Zr2MoTiSi4 in Pm was studied in MACE-MPA-0 (machine-learned potential), where its formation enthalpy equals -0.71 eV atom⁻¹.

Within DFT-r2SCAN, TiZr5O3 in P31m is found to have a formation enthalpy of -1.90 eV atom⁻¹.

AlTi6Sb2 in P-62m was studied in DFT-HSE06 (remark: doubtful: it includes the strain energy of another functional's geometry), where its formation enthalpy equals -0.50 eV atom⁻¹.

ReTa in Pm-3m was studied in DFT-PBEsol, where its formation enthalpy equals -0.41 eV atom⁻¹.

ScSrSb in I4/mmm was studied in SG4, where its formation enthalpy equals -0.82 eV atom⁻¹.

Within r2SCAN+rVV10, Cu4Nb in I4/m is found to have a formation enthalpy of 0.12 eV atom⁻¹.

Within DFT-r2SCAN, Cd4Te3S in P-43m is found to have a formation enthalpy of -0.60 eV atom⁻¹.

Al3BN3P in P3m1 was studied in DFT-HSE06 (remark: doubtful: it includes the strain energy of another functional's geometry), where its formation enthalpy equals -1.16 eV atom⁻¹.